First-principles data

## La3Ni2Ge2 (space group Pbcm, orthorhombic)
PBEsol results
enthalpy of formation: -0.7 eV/atom

## ZrMnFe (space group Amm2, orthorhombic)
r2SCAN results
enthalpy of formation: -0.1 eV/atom